Simulation summary

Formula  System  Theory  Remark  Result
amorphous InGaZnO4 of low density (5.24 g/cm³)  In atom (neighbours O at 2.05, 2.09, 2.10 and 2.16 Å; H at 1.97 Å; nearest metal Ga at 2.94 Å; 1.97 Å from the defect) at an O vacancy holding one H (charge 0; as H on metal; the missing O was bonded to 1 Ga and 2 Zn; nearest metals Ga at 1.7 Å, Zn at 1.8 Å, Zn at 1.8 Å, In at 3.1 Å and Zn at 3.5 Å)  r²SCAN  not checked against measurements; a learned potential made the glass; it may ionize in a larger cell; this method's Ga and In couplings were 30 to 70% too small in two measured radicals; the isotropic part lacks core polarization; this form is never the stable one in HSE06  isotropic ¹¹⁵In hyperfine coupling 445 MHz; principal ¹¹⁵In hyperfine value (smallest in size) 422 MHz; principal ¹¹⁵In hyperfine value (middle in size) 425 MHz; principal ¹¹⁵In hyperfine value (largest in size) 489 MHz
hydroxylated α-cristobalite SiO2(101) (single silanols, 4.9 OH/nm²)  S atom (in Cl2HHfS; bonded to H and Hf; accepting an H bond from O) of the adsorbed product of the step O-HfCl3* + H2S → O-HfCl2(SH)* + HCl (earlier: HfCl4 binds at O-H and loses Cl as HCl), adsorption density 0.61 nm⁻²  HSE06 ΔSCF on r2SCAN+rVV10 geometries  not checked against measurements; the product may have lower forms  core-level S 2p3/2 binding-energy shift (relative to S bonded to 2 H in gaseous H2S) -2.20 eV
clean (0001) surface of ruthenium  Si atom (bonded to 2 F, and to 3 Ru of the surface) of intact adsorbed SiF2, adsorption density 0.99 nm⁻²  RPBE ΔSCF on r2SCAN+rVV10 geometries  its lab check passed, but had no case like this  core-level Si 2p3/2 binding energy (from the Fermi level, calibrated to one measured line) 100.38 eV